* D019 WIr3, Cu on the W site, substituted fraction x = 1/6: hybrid DFT (HSE06) density of states within about 0.4 eV of the Fermi energy 0.346 states/eV per atom